formula & system & functional & remark & result \\
\hline
the reaction CHC(O)CO* → CHC(C)O* + O* on Ir(100) & - & harmonic transition-state theory on rev-vdW-DF2 & this method missed its lab check on barriers & log10 k$_{fwd}$ (s⁻¹) at 200 °C 4.1; log10 k$_{fwd}$ (s⁻¹) at 300 °C 5.6; log10 k$_{fwd}$ (s⁻¹) at 400 °C 6.6; log10 of the reverse rate coefficient in s⁻¹ per surface site at 300 °C, for unit coverages of the reacting species 5.4 \\
MoO$_{2}$I* → MoOI* + O* on Mo(110) with 6.2 × 10¹⁴ O atoms/cm² present beforehand & lateral cell area: 1.12 nm² & harmonic transition-state theory on r²SCAN+rVV10//rev-vdW-DF2 & the same calculation in rev-vdW-DF2 missed its lab check on clean surfaces' barriers; the layer rearranges into a higher form than its reference, and a lower one may exist & log10 k$_{fwd}$ (s⁻¹) at 200 °C 7.5; log10 k$_{fwd}$ (s⁻¹) at 300 °C 8.5; log10 k$_{fwd}$ (s⁻¹) at 400 °C 9.1 \\
CFO* → CO* + F* on Rh(100) & - & harmonic transition-state theory on RPBE//rev-vdW-DF2 & the saddle is mainly another motion than the bond's breaking & log10 k$_{fwd}$ (s⁻¹) at 200 °C 11.5; log10 k$_{fwd}$ (s⁻¹) at 300 °C 11.9; log10 k$_{fwd}$ (s⁻¹) at 400 °C 12.2; log10 of the reverse rate coefficient in s⁻¹ per surface site at 300 °C, for unit coverages of the reacting species 2.4 \\
the reaction SiH4* + Cl* → SiH3* + HCl* on Si-terminated HfSi(210) (axes b < c < a) & - & harmonic transition-state theory on optB88-vdW//rev-vdW-DF2 & the same calculation in rev-vdW-DF2 missed its lab check on barriers; the path's real top is probably higher; only an estimate, as no saddle converged; a reactant or product has no intact minimum & log10(k$_{f}$/s⁻¹) at 200 °C, per site at unit coverages -7.6; log10(k$_{f}$/s⁻¹) at 300 °C, per site at unit coverages -3.9; log10(k$_{f}$/s⁻¹) at 400 °C, per site at unit coverages -1.3 \\
Co(CH$_{2}$CHCH$_{2}$)(CO)$_{3}$* → Co(CO)$_{3}$* + CH$_{2}$CHCH$_{2}$* on Cl-precovered, Si-terminated CoSi$_{2}$(111) (8.1 Cl/nm²) & lateral cell area: 1.49 nm² & harmonic transition-state theory on r²SCAN+rVV10//rev-vdW-DF2 & the same calculation in rev-vdW-DF2 missed its lab check on clean surfaces' barriers; the surface itself rearranges; a lower path may have been missed; may be too fast, as any rise to the separated fragments isn't counted & log10 k$_{fwd}$ (s⁻¹) at 200 °C -8.8; log10 k$_{fwd}$ (s⁻¹) at 300 °C -4.9; log10 k$_{fwd}$ (s⁻¹) at 400 °C -2.2; log10 of the reactive uptake coefficient at 300 °C, excluding site blocking by the layer -18.3 \\
the reaction CH3OH* → CH3* + OH* on Ru(0001) precovered with 5.9 CO per nm² & 1.02 nm² cell & harmonic transition-state theory on r²SCAN+rVV10//rev-vdW-DF2 & the same calculation in rev-vdW-DF2 missed its lab check on clean surfaces' barriers & log10 k$_{fwd}$ (s⁻¹) at 200 °C -5.9; log10 k$_{fwd}$ (s⁻¹) at 300 °C -2.4; log10 k$_{fwd}$ (s⁻¹) at 400 °C 0.0; log10 of the reverse rate coefficient in s⁻¹ per surface site at 300 °C, for unit coverages of the reacting species -11.5; log10 of the reactive uptake coefficient at 300 °C, excluding site blocking by the layer -9.2 \\
CH$_{2}$C_ads → CHC_ads + H_ads on aluminum-terminated NiAl(100) & - & harmonic transition-state theory on optB88-vdW//rev-vdW-DF2 & the same calculation in rev-vdW-DF2 missed its lab check on barriers & log10 k$_{fwd}$ (s⁻¹) at 200 °C 5.0; log10 k$_{fwd}$ (s⁻¹) at 300 °C 6.4; log10 k$_{fwd}$ (s⁻¹) at 400 °C 7.4; log10 of the reverse rate coefficient in s⁻¹ per surface site at 300 °C, for unit coverages of the reacting species 4.2 \\